{"formula": "tetragonal Zr2TiPd4Sb4", "sg": "I-42m", "xc": "PET-MAD-S 1.6 (machine-learned potential)", "Debye temperature from elastic wave velocities [K]": 259.7}